First-principles data

C11b Zr2Pd(100) surface, 6.6 Å thick layer / DFT (PBEsol) / avg. NN distance rNN: 2.733 Å / film thickness (nucleus to nucleus): 4.857 Å / shortest interatomic distance d_min: 2.712 Å
rock-salt HfC [Fm-3m], (001) surface, 16.1 Å film / DFT (PBEsol) / avg. NN distance rNN: 2.271 Å / film thickness (nucleus to nucleus): 13.88 Å / shortest interatomic distance d_min: 2.211 Å
VMoCo2Si2(100) surface [Pmn2_1], 5.3 Å thick layer / DFT (PBEsol) / avg. NN distance rNN: 2.295 Å / film thickness (nucleus to nucleus): 4.133 Å / shortest interatomic distance d_min: 2.216 Å
B2 NiAl [Pm-3m], (110) surface, 8.1 Å film / DFT (PBEsol) / avg. NN distance rNN: 2.429 Å / film thickness (nucleus to nucleus): 6.221 Å / shortest interatomic distance d_min: 2.385 Å
Mn2NiZn(110) surface [P4/mmm], 8.2 Å thick layer / DFT (PBEsol) / avg. NN distance rNN: 2.457 Å / film thickness (nucleus to nucleus): 6.301 Å / shortest interatomic distance d_min: 2.363 Å
CdHgSe2(11-20) surface [P3m1], 6.6 Å thick layer / DFT (PBE) / avg. NN distance rNN: 2.638 Å / film thickness (nucleus to nucleus): 4.747 Å / shortest interatomic distance d_min: 2.602 Å
AlGa2N3 [Fmm2], nanosheet, 2-layer / r²SCAN+rVV10 / avg. NN distance rNN: 1.836 Å / out-of-plane distance between the outermost atoms: 3.313 Å / average layer spacing d_avg: 2.761 Å
HfTi3N4(110) surface [P4/mmm], 10.9 Å thick layer / DFT (PBE) / avg. NN distance rNN: 2.086 Å / film thickness (nucleus to nucleus): 8.910 Å / shortest interatomic distance d_min: 2.024 Å
MoPI [P63mc], sheet, 4 layers / r²SCAN+rVV10 / avg. NN distance rNN: 2.560 Å / out-of-plane distance between the outermost atoms: 22.52 Å / average layer spacing d_avg: 6.352 Å
EuGe2-type calcium disilicide(11-20) surface, 5.8 Å thick layer / DFT (PBE) / avg. NN distance rNN: 2.667 Å / film thickness (nucleus to nucleus): 4.289 Å / shortest interatomic distance d_min: 2.356 Å
BaGe5(110) surface [Imma], 8.4 Å thick layer / DFT (PBEsol) / avg. NN distance rNN: 2.685 Å / film thickness (nucleus to nucleus): 8.390 Å / shortest interatomic distance d_min: 2.475 Å
TiMoSi2, (100) film, about 8 Å thick (on the ordered crystal's own axes), with Hf for the outermost Ti / DFT (PBE) / avg. NN distance rNN: 2.465 Å / out-of-plane distance between the outermost atoms: 6.060 Å / nearest-neighbor distance between a substituted site and the rest of the film: 2.604 Å
Ti3MoCo2(110) surface [Fmm2], 4.3 Å thick layer / DFT (PBE) / avg. NN distance rNN: 2.342 Å / film thickness (nucleus to nucleus): 2.804 Å / shortest interatomic distance d_min: 2.229 Å
GeNiSi, (110) surface slab, t ≈ 8 Å, outermost Si atoms replaced with V / DFT (PBEsol) / avg. NN distance rNN: 2.336 Å / out-of-plane distance between the outermost atoms: 6.093 Å / nearest-neighbor distance between a substituted site and the rest of the film: 2.427 Å
SnGeS2Se2 [Pm], nanosheet, 1-layer slab / PBE+D3(BJ) / avg. NN distance rNN: 2.522 Å / out-of-plane distance between the outermost atoms: 3.034 Å / unit-cell edge length a: 3.629 Å / lattice parameter b: 6.291 Å
Ni3Sn4 [C2/m], (001) surface, 10.2 Å film / DFT (PBE) / avg. NN distance rNN: 2.574 Å / film thickness (nucleus to nucleus): 8.280 Å / shortest interatomic distance d_min: 2.498 Å
CaCo2Ge2 [I4/mmm], (101) surface, 7.4 Å film / DFT (PBE) / avg. NN distance rNN: 2.372 Å / film thickness (nucleus to nucleus): 6.629 Å / shortest interatomic distance d_min: 2.199 Å
ScVGe2Si2(010) surface [Amm2], 3.6 Å thick layer / DFT (PBEsol) / avg. NN distance rNN: 2.499 Å / film thickness (nucleus to nucleus): 4.422 Å / shortest interatomic distance d_min: 2.410 Å
TiCu(11-20) surface [P-6m2], 8.1 Å thick layer / DFT (PBE) / avg. NN distance rNN: 2.480 Å / film thickness (nucleus to nucleus): 6.894 Å / shortest interatomic distance d_min: 2.409 Å
Nb2CN [R-3m], (10-10) surface, 3.6 Å film / DFT (PBEsol) / avg. NN distance rNN: 2.055 Å / film thickness (nucleus to nucleus): 2.235 Å / shortest interatomic distance d_min: 1.998 Å
Pb2SSe(11-20) surface [R-3m], 6.5 Å thick layer / DFT (PBE) / avg. NN distance rNN: 2.940 Å / film thickness (nucleus to nucleus): 4.313 Å / shortest interatomic distance d_min: 2.894 Å
Al2MnCu(110) surface [P4/mmm], 4.0 Å thick layer / DFT (PBEsol) / avg. NN distance rNN: 2.507 Å / film thickness (nucleus to nucleus): 2.202 Å / shortest interatomic distance d_min: 2.487 Å
gold (Au), (111) surface slab, t ≈ 9 Å, outermost Au atoms replaced with In / DFT (PBE) / avg. NN distance rNN: 2.824 Å / out-of-plane distance between the outermost atoms: 7.547 Å / nearest-neighbor distance between a substituted site and the rest of the film: 2.796 Å
polar orthorhombic zirconia(100) surface, 5.3 Å thick layer / DFT (PBEsol) (remark: doubtful: a label or description may not fit the structure that was computed) / avg. NN distance rNN: 2.003 Å / film thickness (nucleus to nucleus): 4.496 Å / shortest interatomic distance d_min: 1.999 Å